* AgTe₂Se₃ (I4/mmm): r2SCAN+rVV10 interband ε2 (0.5 eV) 153, interband ε2 (0.75 eV) 103, interband ε2 (1 eV) 37, interband ε2 (1.25 eV) 22, interband ε2 (1.5 eV) 13, interband ε2 (2 eV) 8.3
* Ti₈Pt₃Ag (P4/mmm): r²SCAN interband ε2 (0.5 eV) 49, interband ε2 (0.75 eV) 44, interband ε2 (1 eV) 37, interband ε2 (1.25 eV) 37, interband ε2 (1.5 eV) 33, interband ε2 (2 eV) 30
* Mg₃WRh₄ (P4/mmm): r²SCAN interband ε2 (3 eV) 13, interband ε2 (5 eV) 8.1
* HgTaS2 (R-3m): r2SCAN+rVV10 interband ε2 (0.5 eV) 4.3, interband ε2 (0.75 eV) 5.5, interband ε2 (1 eV) 6.9, interband ε2 (1.25 eV) 12, interband ε2 (1.5 eV) 12, interband ε2 (2 eV) 12